| crystal | symmetry | system | theory | density of electronic states g(E) within roughly 0.4 eV on either side of the Fermi level [states/eV per atom] |
|---|---|---|---|---|
| monoclinic NiCoPt2Ir4Si8 | Cm, monoclinic | - | r2SCAN | 0.188 |
| Ga2AlN2P | P3m1 | O substituting for N (site 4 of 4), 1 in 12 | r2SCAN | 0.082 |